the aqueous cleavage of the Si-N bond of SiF3-NHSiH3 (a cluster model of silicon nitride) by NH2O⁻ (3 further explicit waters, etchant at 1 mol/L, associative path) was studied in ωB97M-V/SMD//B3LYP-D4 (remark: this method missed its lab check; no saddle was found, so a constrained structure stands in for it), where its electronic energy of the sixth transition state relative to the separated reactants (Si-N breaks) equals -129.6 kJ/mol.

Si–N bond cleavage by H2O, aided by H$_2$PO$_4$⁻(aq), in the Si(NH$_2$)$_3$-NH$_2$ cluster model of silicon nitride (3 additional explicit H₂O, etchant at 1 mol L⁻¹, associative reaction path) was studied in ωB97M-V/SMD//B3LYP-D4 (remark: this method missed its lab check), where its electronic energy of the sixth transition state relative to the separated reactants (Si-O breaks and H transfer) equals -65.6 kJ/mol, its electronic energy of the seventh intermediate relative to the separated reactants (adduct) equals -119.4 kJ/mol, its electronic energy of the seventh transition state relative to the separated reactants (Si-N breaks) equals -74.8 kJ/mol and its electronic energy of the post-reactive complex measured from the reactants at infinite separation equals -149.8 kJ/mol.